First-principles data

We ran PBEsol ΔSCF on r2SCAN geometries on a B-for-Si substitution neighboring a Sb-for-Si substitution in zinc-blende Si0.5Ge0.5 (an ordered alloy, charge 0, atom: Ge with 1 B at 2.12 Å, 2 Si at 2.42 Å and 1 Sb at 2.64 Å, 2.1 Å from the defect) (remark: such values missed their lab check; one k-point can split like atoms by about 0.3 eV) and found that its Ge 2p core-electron binding energy shift (ΔCEBE) relative to the pristine lattice is 0.15 eV.
When a substitutional S impurity neighboring the vacancy in germanium (at the measured lattice, charge 0, atom: Ge with 1 S at 2.42 Å and 3 Ge at 2.45 to 2.48 Å, 2.4 Å from the defect) is calculated with HSE06 ΔSCF on r2SCAN geometries (remark: such values missed their lab check; the ground state's spin is unsure; one k-point can split like atoms by about 0.3 eV), the Ge 2p core-electron binding energy shift (ΔCEBE) relative to the pristine lattice is 0.64 eV.